{"compound": "CrPt2", "space_group": "Cm, #8", "method": "MACE-MPA-0 (machine-learned potential)", "bulk modulus [GPa]": 150}
{"compound": "TaIr2", "space_group": "Fd-3m, #227", "method": "r2SCAN", "bulk modulus [GPa]": 319}
{"compound": "La4N2O3", "space_group": "C2/m, #12", "method": "SevenNet-l3i5 (machine-learned potential)", "bulk modulus [GPa]": 84}
{"compound": "TaCo4Ge5", "space_group": "P4/mmm, #123", "method": "PBEsol", "remark": "doubtful: the cell is unstable against strain in DFT", "bulk modulus [GPa]": 180}
{"compound": "Ru4CoCu3Al8", "space_group": "Amm2, #38", "method": "PET-OMat-S (machine-learned potential)", "bulk modulus [GPa]": 156}
{"compound": "PbSnS3", "space_group": "Cmcm, #63", "method": "PET-MAD-S 1.6 (machine-learned potential)", "bulk modulus [GPa]": 36}
{"compound": "RbHg2ScTe4", "space_group": "I222, #23", "method": "r2SCAN", "bulk modulus [GPa]": 12}
{"compound": "SmAg2Zn", "space_group": "R-3m", "method": "MACE-MPA-0 (machine-learned potential)", "remark": "doubtful: it relaxed to a cell whose proportions differ from the given one's by over 8%", "bulk modulus [GPa]": 68}